DFT results

niobium cobalt telluride NbCoTe₂ (Cmce), atomically thin sheet, 2 ML
functional: DFT-LDA
density of states within about 0.2 eV of the Fermi energy: 0.851 states/eV per atom

Y5Bi4Te (I4/m), (110) surface, 13.9 Å film
functional: GAM
density of states within about 0.2 eV of the Fermi energy: 0.270 states/eV per atom

W-Ru compound WRu₂ (I4₁/amd), (001) face, thickness t = 17.6 Å
functional: rev-vdW-DF2
density of states within about 0.2 eV of the Fermi energy: 0.859 states/eV per atom

lanthanum palladium boride La₂Pd₆B (P-3m1)
functional: GAM
density of states within about 0.2 eV of the Fermi energy: 0.342 states/eV per atom